LAK on r2SCAN geometries run on a-In–Ga–Zn–O with cation ratio In:Ga:Zn = 1:1:4, O atom (bonded to 1 Ga and 2 Zn; to 1 Ga and 3 Zn without the defect; 3.89 Å from the defect) at interstitial H (charge +1; as a hydroxyl; nearest metals Zn at 2.4 Å, In at 2.5 Å, Zn at 2.5 Å, In at 2.6 Å and Zn at 2.7 Å) (remark: such values missed their lab check; a learned potential made the glass; includes a lasting rearrangement of the glass) finished: ¹⁷O C_Q = 3.82 MHz
DFT-r2SCAN run on a-In–Ga–Zn–O with cation ratio In:Ga:Zn = 1:4:1, O atom (bonded to 3 Ga at 1.83 to 1.95 Å), undefected host, quenched structure no. 4 (remark: such values missed their lab check; a learned potential made the glass) finished: ¹⁷O C_Q = 4.85 MHz, asymmetry η_Q of the quadrupole coupling tensor = 0.58
DFT-r2SCAN run on a-InGaO (In:Ga = 1:2), O atom (bonded to 3 Ga; 2.63 Å from the defect) at an O vacancy holding one H (charge -1; as H on metal; the missing O was bonded to 2 In and 2 Ga; nearest metals In at 1.8 Å, Ga at 2.0 Å, In at 2.1 Å, Ga at 2.5 Å and Ga at 3.7 Å) (remark: such values missed their lab check; a learned potential made the glass; metals trap two of the electrons, and in HSE06 such forms are almost never as stable as charge +1) finished: ¹⁷O C_Q = 6.27 MHz, asymmetry η_Q of the quadrupole coupling tensor = 0.27
DFT-r2SCAN run on a-GaZnO (Ga:Zn = 1:2), O atom (bonded to 1 Ga and 3 Zn at 1.83 to 2.47 Å), undefected host, quenched structure no. 4 (remark: such values missed their lab check; a learned potential made the glass) finished: ¹⁷O C_Q = 4.49 MHz, asymmetry η_Q of the quadrupole coupling tensor = 0.43
HSE06 on r2SCAN geometries run on a-InZnO (In:Zn = 1:5), O atom (bonded to 1 In and 3 Zn; 2.81 Å from the defect) at interstitial H (charge -1; as H on metal; nearest metals Zn at 1.6 Å, Zn at 1.8 Å, Zn at 2.2 Å, Zn at 3.3 Å and Zn at 3.3 Å) (remark: such values missed their lab check; a learned potential made the glass; usually not the lowest form at this charge; includes a lasting rearrangement of the glass) finished: ¹⁷O C_Q = -1.69 MHz
DFT-r2SCAN run on a-InGaO (In:Ga = 2:1), O atom (bonded to 4 In; 3.78 Å from the defect) at interstitial H (charge -1; as a hydroxyl; nearest metals In at 2.4 Å, Ga at 2.4 Å, In at 2.6 Å, In at 2.6 Å and In at 3.1 Å) (remark: such values missed their lab check; a learned potential made the glass; metals trap two of the electrons, and in HSE06 such forms are almost never as stable as charge +1; includes a lasting rearrangement of the glass) finished: ¹⁷O C_Q = 2.12 MHz, asymmetry η_Q of the quadrupole coupling tensor = 0.76
HSE06 on r2SCAN geometries run on a-GaZnO (Ga:Zn = 2:1), O atom (bonded to 2 Ga; 2.19 Å from the defect) at an O vacancy holding one H (charge +1; as H on metal; the missing O was bonded to 2 Ga and 1 Zn; nearest metals Ga at 1.8 Å, Zn at 2.1 Å, Ga at 2.7 Å, Ga at 3.6 Å and Ga at 3.6 Å) (remark: such values missed their lab check; a learned potential made the glass) finished: ¹⁷O C_Q = 4.94 MHz
DFT-r2SCAN run on a-In–Ga–Zn–O with cation ratio In:Ga:Zn = 2:1:2, O atom (bonded to 2 In and 1 Ga at 1.82 to 2.18 Å), undefected host, quenched structure no. 6 (remark: such values missed their lab check; a learned potential made the glass) finished: ¹⁷O C_Q = 4.67 MHz, asymmetry η_Q of the quadrupole coupling tensor = 0.41
DFT-r2SCAN run on a-InZnO (In:Zn = 1:1), O atom (bonded to 3 In and 1 Zn; 3.05 Å from the defect) at an O vacancy holding one H (charge +1; as H on metal; the missing O was bonded to 2 In and 2 Zn; nearest metals Zn at 1.9 Å, In at 2.1 Å, Zn at 2.6 Å, In at 3.0 Å and In at 3.6 Å) (remark: such values missed their lab check; a learned potential made the glass; the sign means little, as η is near 1) finished: ¹⁷O C_Q = 3.65 MHz, asymmetry η_Q of the quadrupole coupling tensor = 0.95
LAK on r2SCAN geometries run on a-InGaO (In:Ga = 3:1), O atom (bonded to 3 In and 1 Ga; 3.10 Å from the defect) at an O vacancy (charge 0; the missing O was bonded to 2 In and 2 Ga; nearest metals Ga at 1.5 Å, Ga at 1.7 Å, In at 2.5 Å, In at 2.7 Å and In at 3.6 Å) (remark: such values missed their lab check; a learned potential made the glass) finished: ¹⁷O C_Q = -1.05 MHz
HSE06 on r2SCAN geometries run on a-InZnO (In:Zn = 2:1), O atom (bonded to 3 In at 2.07 to 2.15 Å), undefected host, quenched structure no. 3 (remark: such values missed their lab check; a learned potential made the glass) finished: ¹⁷O C_Q = 4.83 MHz
LAK on r2SCAN geometries run on a-In–Ga–Zn–O with cation ratio In:Ga:Zn = 2:1:3, O atom (bonded to 4 Zn; 3.47 Å from the defect) at an O vacancy (charge +2; the missing O was bonded to 2 In and 1 Zn; nearest metals Zn at 2.3 Å, In at 2.3 Å, In at 2.8 Å, In at 3.1 Å and In at 3.2 Å) (remark: such values missed their lab check; a learned potential made the glass) finished: ¹⁷O C_Q = -2.11 MHz